Calculated properties

Crystal; System; Theory; Remark; Result
a-SiO2 with an OH site density of 4.1 sites/nm²; reaction O-H* + SiMe(NMe2)3 → O-SiMe(NMe2)2* + HNMe2 (SiMe(NMe2)3 = tris(dimethylamino)(methyl)silane), A = 1.45 nm² per cell; r2SCAN+rVV10; "one patch of a glass that a learned potential made; the slab has a lower form"; "H–N separation at the saddle point for the bond that forms 1.02 Å; Si–O separation at the saddle point for the bond that forms 2.09 Å; O–H separation at the saddle point for the bond that breaks 2.11 Å; Si–N separation at the saddle point for the bond that breaks 2.03 Å; lower limit on the imaginary-mode wavenumber at the TS 63 cm⁻¹; ZPE contribution to the energy of the transition state measured from the separated reactants 0.19 eV"
a-Si3N4 slab terminated by NH2 (4.3 nm⁻²) and NH (4.3 nm⁻²); "reaction iPrOH → OiPr* + H* (by O-H scission, opening one of the surface's Si-N bonds; iPrOH = isopropanol), A = 1.16 nm² per cell"; r2SCAN+rVV10; "one patch of a glass that a learned potential made; the slab has a lower form"; "H–N separation at the saddle point for the bond that forms 1.03 Å; O–Si separation at the saddle point for the bond that forms 2.40 Å; O–H separation at the saddle point for the bond that breaks 1.78 Å; N–Si separation at the saddle point for the bond that breaks 1.91 Å; lower limit on the imaginary-mode wavenumber at the TS 169 cm⁻¹; ZPE contribution to the energy of the transition state measured from the separated reactants 0.02 eV"
a-HfO2 with an OH site density of 6.7 sites/nm²; reaction O-H* + SiMe3(NEt2) → O-SiMe3* + HNEt2 (SiMe3(NEt2) = (diethylamino)trimethylsilane), A = 1.19 nm² per cell; r2SCAN+rVV10; "one patch of a glass that a learned potential made; the saddle covers only part of the step"; "H–N separation at the saddle point for the bond that forms 1.03 Å; Si–O separation at the saddle point for the bond that forms 2.19 Å; O–H separation at the saddle point for the bond that breaks 2.21 Å; Si–N separation at the saddle point for the bond that breaks 1.95 Å; lower limit on the imaginary-mode wavenumber at the TS 76 cm⁻¹; ZPE contribution to the energy of the transition state measured from the separated reactants 0.17 eV"
NH2- and H-passivated Si(100)-(2×1) with one of each on every dimer and the NH2 groups lined up on a single side of the row; reaction NH2* + aniline → NHPh* + NH3, A = 1.18 nm² per cell; r2SCAN+rVV10; -; "H–N separation at the saddle point for the bond that forms 1.24 Å; Si–N separation at the saddle point for the bond that forms 2.14 Å; N–H separation at the saddle point for the bond that breaks 1.33 Å; lower limit on the imaginary-mode wavenumber at the TS 1267 cm⁻¹"
clean Mo(110); reaction N2H4 → NHNH2* + H* (dissociative adsorption), A = 1.12 nm² per surface cell; r2SCAN+rVV10; -; "R(H-N) in the transition-state geometry, bond broken 1.30 Å; lower bound on ν‡ (imaginary mode, absolute value) 1254 cm⁻¹"
bare TiN(100) surface; "reaction SiMe3(NHSiMe3) → C6H18NSi2* + H* (by C-H scission, with the H going to the surface's N; SiMe3(NHSiMe3) = hexamethyldisilazane), A = 1.16 nm² per cell"; r2SCAN+rVV10; -; "H–N separation at the saddle point for the bond that forms 1.25 Å; C–H separation at the saddle point for the bond that breaks 1.52 Å; lower limit on the imaginary-mode wavenumber at the TS 1197 cm⁻¹"
amorphous Si2N2O surface terminated with 1.7 NH2, 3.4 OH and 3.4 NH groups per nm²; reaction Ge2H6 → Ge2H5* + H* (with the H going to the surface's N or O, opening one of the surface's Si-N bonds), A = 1.18 nm² per cell; r2SCAN+rVV10; "an unconfirmed saddle; one patch of a glass that a learned potential made; the saddle may be that of another motion; the slab has a lower form"; "H–N separation at the saddle point for the bond that forms 1.03 Å; Ge–Si separation at the saddle point for the bond that forms 3.54 Å; Ge–H separation at the saddle point for the bond that breaks 2.73 Å; N–Si separation at the saddle point for the bond that breaks 1.88 Å; lower limit on the imaginary-mode wavenumber at the TS 32 cm⁻¹"